HfCoZn (space group Cmcm), -0.75% uniaxial strain along [100] by SevenNet-l3i5 (machine-learned potential) -> energy relative to the unstrained cell 0.326 meV/atom, uniaxial stress, positive in tension -0.902 GPa
BaGaH5 (space group F-43m) by HSE06+BSE -> refractive index at 589 nm with excitons 2.457
SrCaPd2O6 (space group Amm2) by PBEsol (remark: doubtful) -> static dielectric constant 16
Cd3Zn4Se7 (space group R3m), -2% (0001) biaxial strain by MACE-MPA-0+D3(BJ) (machine-learned potential) (remark: without LO-TO splitting) -> highest zone-center phonon frequency 236 cm⁻¹